Simulation summary

At the PET-MAD-S 1.6 (machine-learned potential) level, NaLi3Ga4S8 (P-4) (remark: doubtful: the cell and its end members may not have kept one structure) shows a mixing energy relative to NaGaS₂ and LiGaS₂ in the I-42d structure of 17.33 meV atom⁻¹.

At the DFT (PBEsol) level, tetragonal Ga₂LiNaS₄ (I-4, #82) (remark: doubtful: the cell and its end members may not have kept one structure) shows a mixing energy relative to NaGaS₂ and LiGaS₂ in the I-42d structure of 18.45 meV atom⁻¹.